non-crystalline SiO₂ with free OH, rearranged, then with added HF at an areal density of 5.5 nm⁻², recoil ejection of OSiF2(OH) from the surface, center-of-mass impulse on OSiF₂(OH) along the outward normal, with its O atom 2.54 Å below the highest atom and 1 O-Si bond to the substrate, cell area 1.45 nm², T = 0 K by r²SCAN+rVV10 on r²SCAN geometries (remark: not checked against measurements; a learned potential made the glass) → rigid separation energy of neutral OSiF₂(OH) from the surface (no atoms relaxed) 7.84 eV
monoclinic HfO2(010) between Pt(111) electrodes, O atom (bonded to 4 Hf at 2.14 to 2.25 Å; 3.6 Å from the defect's centre; 4.2 Å into the monoclinic HfO2(010) from the electrode's outer plane) at F on O's site (2.4 Å into the monoclinic HfO2(010) from the electrode's outer plane) in a stack by PBEsol ΔSCF on r²SCAN geometries (remark: atoms' shifts narrowly missed their lab check; one small model of the interface; the shift's zero is unsure by a few tenths of an eV) → ΔBE(O 1s) vs. the defect-free m-HfO₂(010) mean at 3–5.5 Å from the metal 0.17 eV, initial-state contribution to the O 1s core-level shift relative to the average line 3 to 5.5 Å from the metal in defect-free monoclinic HfO₂(010) 0.15 eV, screening part of the O 1s XPS chemical shift, measured from the mean line position 3–5.5 Å away from the metal in (010)-oriented monoclinic HfO₂ with the defect absent 0.02 eV